Computed values

When the 90 O atoms in amorphous gallium-zinc oxide (1:1 Ga:Zn) (pristine structure from quench run 3) is calculated with r2SCAN (remark: such values missed their lab check; a learned potential made the glass), the site-averaged absolute value of C_Q for ¹⁷O (all O sites) is 4.23 MHz, the site-averaged magnitude of the ¹⁷O NMR quadrupolar coupling C_Q (63 sites with 3 metal atoms in the first coordination shell) is 4.95 MHz and the site-averaged magnitude of the ¹⁷O NMR quadrupolar coupling C_Q (27 sites with 4 metal atoms in the first coordination shell) is 2.55 MHz.